Calculations on Ga2AlPSb2 (#156) with DFT (PBEsol) yield a formation enthalpy of -0.1 eV/atom.
Calculations on A15 Nb3Ge (uniaxially strained by +1.5% along [110]) with HSE06 hybrid DFT yield a calculated energy band gap of 0.0 eV. As measured, unstrained Nb3Ge (A15, Pm-3n) has a band gap of 0 eV (a metal, no gap).
Calculations on Sc2AlN3 (C2/m) (+1.5% shear strain between [010] and [100]) with HSE06 hybrid DFT yield a calculated E_g (direct) of 2.422 eV, an E(ε) − E(0) of 1.037 meV atom⁻¹ and a shear stress of 2.142 GPa.
With LDA+SOC, we obtain for LaMg2Cu2 (#139) an electronic DOS in a window of about ±0.2 eV centered on the Fermi energy of 0.667 states/eV per atom.
With r²SCAN+rVV10, we obtain for Cu2CrS4 (#111) ((001) in-plane biaxial strain of -2%) a calculated E_g (direct) of 0.470 eV.
Calculations on Mg2SO (Cmmm) with MACE-MPA-0 (machine-learned potential) yield an excess enthalpy over a mechanical mixture of P42/mnm MgS and P42/mnm MgO of 98.38 meV atom⁻¹.
Calculations on GaAl3N4 (Amm2) (-1% biaxial strain in the (001) plane) with r2SCAN meta-GGA yield a longest Ga–neighbour distance in the first coordination sphere of 1.942 Å and an out-of-plane strain normal to (001) of 1.051 %.
With MS-PBEl, we obtain for Y2O (P63mc) a V/N of 21 Å³/atom.
Calculations on CsGeF3 (#11) with MGGAC (remark: doubtful) yield an electron effective mass m* of 2.53 m_e.
Calculations on Ga3BAs4 (P-4m2) (on the lattice of Ga3BP4) with EV93 yield a calculated energy band gap of 0.5 eV.
With MACE-MPA-0 (machine-learned potential), we obtain for BaMn2Sb2 (#139) (uniaxially strained by +1% along [100]) (remark: not the ground state; without LO-TO splitting) a highest Γ-point phonon frequency of 166 cm^-1.
With r2SCAN meta-GGA, we obtain for Pb2TiHfO6 (P4mm) (remark: doubtful) an electron effective mass m* of 0.90 m_e.
With MS-PBEl, we obtain for Pt2P3N (#4) an electron effective mass m* of 0.43 m_e.
Calculations on KCaBr3 (Cmcm) (-1.5% biaxial strain in the (001) plane) with PET-OMat-S (machine-learned potential) yield a V/N of 33 Å³/atom.
Calculations on Ti3Ir2Ga3 (#189) with DFT-LDA yield a calculated energy band gap of 0.0 eV.
With r2SCAN meta-GGA, we obtain for In2SbGaAlAs5 (Cm) (+1.5% uniaxial strain along [001]) a calculated E_g (direct) of 0.855 eV.